With TM, we obtain for ZnAlB4 (P6/mmm) (on the lattice of MgAlB4) a density of electronic states g(E) within roughly 0.2 eV on either side of the Fermi level of 0.137 states/eV per atom.
Calculations on Ca4Cu3AuGa2 (Cm) (-1% biaxial strain in the (001) plane) with r²SCAN+SOC yield a density of electronic states g(E) within roughly 0.2 eV on either side of the Fermi level of 0.451 states/eV per atom, a ΔE vs. the undeformed cell of 1.603 meV atom⁻¹ and an average in-plane stress (tensile positive) of -1.275 GPa.
Calculations on MgHfNiZn (#216) with hybrid DFT (HSE06) yield a density of electronic states g(E) within roughly 0.2 eV on either side of the Fermi level of 0.424 states/eV per atom, a mean Fermi speed of 5.092 10⁵ m/s, a modulus of rigidity (Hill average) of 53.18 GPa, a polycrystalline Young's modulus (Hill) of 137.3 GPa, a c11 of 156.0 GPa and a c12 of 86.40 GPa.
With hybrid DFT (HSE06), we obtain for Hf2PdSi2 (Immm) a density of electronic states g(E) within roughly 0.2 eV on either side of the Fermi level of 0.401 states/eV per atom.
With SCAN, we obtain for LuCo2Ge2 (I4/mmm) a density of electronic states g(E) within roughly 0.2 eV on either side of the Fermi level of 0.423 states/eV per atom.
Calculations on ordered IrIn0.2Al0.8 (#123) with hybrid DFT (HSE06) yield a density of electronic states g(E) within roughly 0.2 eV on either side of the Fermi level of 0.192 states/eV per atom.
Calculations on Sc3RuAg2 (#123) (-1% uniaxial strain along [001]) with hybrid DFT (HSE06) yield a density of electronic states g(E) within roughly 0.2 eV on either side of the Fermi level of 0.502 states/eV per atom, a ΔE vs. the undeformed cell of 0.899 meV atom⁻¹ and a stress along the uniaxial loading direction (positive for tension) of -0.973 GPa.
With DFT (PBEsol), we obtain for SrPdAu4 (#216) a density of electronic states g(E) within roughly 0.2 eV on either side of the Fermi level of 0.201 states/eV per atom, a modulus of rigidity (Hill average) of 36.08 GPa, a polycrystalline Young's modulus (Hill) of 98.30 GPa, a c11 of 159.5 GPa, a c12 of 98.76 GPa and a c44 of 40.46 GPa.
With hybrid DFT (HSE06), we obtain for ScZrRuFe (#216) (-2.25% biaxial strain in the (001) plane) a density of electronic states g(E) within roughly 0.2 eV on either side of the Fermi level of 0.367 states/eV per atom, a mean Fermi speed of 7.441 10⁵ m/s, a ΔE vs. the undeformed cell of 18.96 meV atom⁻¹ and an average in-plane stress (tensile positive) of -8.738 GPa.
Calculations on PdPtSb (#216) with rSCAN yield a density of electronic states g(E) within roughly 0.2 eV on either side of the Fermi level of 0.564 states/eV per atom and a mean Fermi speed of 7.617 10⁵ m/s.
Calculations on La2CuSi (#38) with HISS+SOC yield a density of electronic states g(E) within roughly 0.2 eV on either side of the Fermi level of 0.890 states/eV per atom and a mean Fermi speed of 2.439 10⁵ m/s.
Calculations on La2Ir2Au (#71) with DFT (r2SCAN) yield a density of electronic states g(E) within roughly 0.2 eV on either side of the Fermi level of 0.666 states/eV per atom, a Drude plasma energy ħω_p averaged over directions of 3.756 eV and a directionally averaged resistivity–mean free path product of 17.40 10⁻¹⁶ Ω m².
Calculations on FrAgF5 (#12) (+2% biaxial strain in the (010) plane) with MGGAC yield a density of electronic states g(E) within roughly 0.2 eV on either side of the Fermi level of 0.077 states/eV per atom.
Calculations on TaTiMo2 (#65) (on the lattice of TaWMo2) with optB86b-vdW yield a density of electronic states g(E) within roughly 0.2 eV on either side of the Fermi level of 1.153 states/eV per atom and a mean Fermi speed of 3.955 10⁵ m/s.
With hybrid DFT (HSE06), we obtain for Sc2Si3 (#43) a density of electronic states g(E) within roughly 0.2 eV on either side of the Fermi level of 0.303 states/eV per atom.
With SCAN, we obtain for TaTiW (#74) (on the lattice of ZrTiW) a density of electronic states g(E) within roughly 0.2 eV on either side of the Fermi level of 0.965 states/eV per atom.